DFT results

ordered Sn$_{0.5}$Ge$_{0.25}$Si$_{0.25}$ (space group Pm, no. 6), uniaxially strained by -3% along [001] by LDA → energy relative to the unstrained cell 8.289 meV/atom, uniaxial stress, positive in tension -3.238 GPa
Y$_{2}$O$_{3}$ (space group R$\bar{3}$c, no. 167), biaxial ε$_{∥}$ = -0.75%, (0001) plane by PBE → lowest optical phonon at the zone centre (negative if imaginary) 144.2 cm⁻¹, mean electronic relative permittivity 4.133, long-wavelength refractive index (mean over directions) 2.033, birefringence (extraordinary less ordinary index) -0.052 [measured: unstrained Y2O3 (Ia-3): electronic permittivity 3.64; unstrained Y2O3 (bixbyite, Ia-3): refractive index 1.91 (at 589 nm)]